H diffusion along the coincidence interface of Cu(111) with N-terminated wurtzite AlN(000-1), 13:9 heterointerface supercell, azimuthal angle 13.9°, misfit strain of -2.2% and -2.2% accommodated in AlN; RPBE (remark: the same calculation in r2SCAN missed its lab check; an idealized interface; the cell's two interfaces act on each other across the thin layer); energy of substitutional H relative to the lowest-energy H configuration there 0.00 eV
H diffusion along the Σ7 (0001) twist grain boundary in hcp Ru; GGA-PBEsol (remark: the same calculation in r2SCAN missed its lab check); energy of substitutional H relative to the lowest-energy H configuration there 1.82 eV; energy of the H interstitial relative to the lowest-energy H configuration there 0.00 eV